Simulation summary

[r2SCAN meta-GGA] chalcopyrite AgAlTe₂, Hf dopant on an Ag site (Hf_{Ag}), 1/10 substitution: unit cell dimension a = 6.387 Å, lattice parameter c = 12.19 Å, average distance from the impurity site to the 4 nearest atoms = 2.820 Å, lattice volume change on a per-atom basis = 1.178 %